YAgSSe (P2_1) by HSE → shortest distance from Y to its first shell of neighbours 2.740 Å, longest distance from Y to its first shell of neighbours 2.891 Å
SrCu3Sn4O12 (Im-3) by DFT-LDA → largest spin moment on one atom 0.577 μB
Mo4IrCoSi2 (P-4m2) by GGA-PBEsol (remark: without LO-TO splitting) → highest zone-center phonon 312 cm-1
MnFeIr2Co2Ga2 (P-4m2) by PBEsol+DMFT → computed band gap 0.00 eV
MnCo2Pt5 (Cmmm) by GGA-PBEsol → density of states within about 0.2 eV of the Fermi level 1.043 states/eV per atom, spin polarisation near the Fermi level -5.21 %, largest spin moment on one atom 3.493 μB
Pt2Ag3 (R-3m) by SevenNet-l3i5 (machine-learned potential) → elastic constant C44 21.31 GPa, Poisson's ratio (Hill average) 0.375, longitudinal speed of sound in a polycrystal 3.720 km/s, transverse speed of sound in a polycrystal 1.662 km/s, elastic Debye temperature 217.8 K
La2O3 (lanthanum oxide) (Pnma), (100) plane strained biaxially by +1% by TASK → hole mass (harmonic mean over directions) 3.337 m_e
GaAlO3 (Pnma), keeping the ScAlO3 lattice by r²SCAN → median energy of the optical transitions 10.56 eV
Ga6S2OSe6 (Imm2), keeping the Al6S2OSe6 lattice by HLE16 → electron effective mass 0.35 m_e
Ba3HfMn2O9 (P-3m1), [0001], [11-20] shear strain component = +1.5% by HSE → computed band gap 2.71 eV
BaCa2CdSi2O8 (P-3m1) by SevenNet-0 (machine-learned potential) → volume 14.1 Å³/atom
La2Fe17 (R-3m) by DFT-LDA → magnetic moment 1.29 μB/atom
Cr6O (P-31m) by GGA-PBEsol → density of states within about 0.2 eV of the Fermi level 1.060 states/eV per atom, shear modulus (Hill average) 59.84 GPa, Young's modulus (Hill average) 167.3 GPa, elastic constant C11 393.2 GPa, elastic constant C12 210.5 GPa, elastic constant C13 203.1 GPa
ScMnPt2 (P4/mmm) by DFT-LDA → density of states within about 0.2 eV of the Fermi level 0.533 states/eV per atom, mean Fermi velocity 3.769 10⁵ m/s, spin polarisation near the Fermi level -73.57 %, largest spin moment on one atom 3.327 μB, orbital moment of the most magnetic element 0.054 μB
Zn2ScPN4 (I-4) by v2-sregTM → electron effective mass 0.46 m_e
CoPd4Ni2Ag (P4mm) by MACE-MPA-0 (machine-learned potential) → lowest optical phonon at the zone centre (negative if imaginary) 57.15 cm⁻¹
Fe8Rh3Pd2Ni3 (Amm2) by GGA-PBEsol → density of states within about 0.4 eV of the Fermi level 1.042 states/eV per atom, spin polarisation near the Fermi level -15.23 %, largest spin moment on one atom 2.793 μB
Cd6Zn4Se2TeS7 (Pm) by r²SCAN → formation energy -0.76 eV/atom
stannite Ag2ZnSiSe4, (001) biaxial strain, ε∥ = -1.5%, ε⊥ = 0 by r²SCAN → computed smallest direct gap 0.986 eV
antiperovskite tetracobalt nitride by GGA-PBEsol → formation energy 0.01 eV/atom
WCo7 (Fm-3m) by BEEF-vdW → volume 11.5 Å³/atom
FeGe2 (iron digermanide) (I4/mcm), +2% [100] uniaxial strain by GGA-PBEsol → magnetic moment 0.37 μB/atom
BaSr2Li4 (Immm) by PET-OMat-S (machine-learned potential) → volume 38.2 Å³/atom
InGaSb2 (P4/mmm), ε = +3% along [110], all other strain components zero by DFT-LDA → density of states within about 0.2 eV of the Fermi level 0.619 states/eV per atom, mean Fermi velocity 8.325 10⁵ m/s, energy relative to the unstrained cell 8.335 meV/atom, uniaxial stress, positive in tension 3.158 GPa
Co3Pd2Fe3 (P3m1) by GGA-PBEsol → volume 12.0 Å³/atom
NiAg3 (I4/mmm) by GGA-PBEsol (remark: doubtful: the average over energy may be far from the value at the Fermi level itself, and can even change the other way) → density of states within about 0.2 eV of the Fermi level 0.497 states/eV per atom
Y6WO12 (R-3), at p = 8 GPa by HSE → computed band gap 4.41 eV
ZrVSnS6 (P3m1) by rev-vdW-DF2 → formation energy -1.01 eV/atom
TiCo (Pm-3m), -3.6% uniaxial strain along [111] by PBEsol+SOC → density of states within about 0.2 eV of the Fermi level 1.192 states/eV per atom, largest orbital moment on one atom, in size 0.024 μB
Sc3GaN4 (P-6m2) by GGA-PBEsol (remark: without LO-TO splitting) → highest zone-center phonon 654 cm-1
SnTe3 (Pmmn) by rev-vdW-DF2 → volume 31.9 Å³/atom
V2CO (P6_3/mmc) by HSE (remark: without LO-TO splitting) → highest zone-center phonon 801 cm-1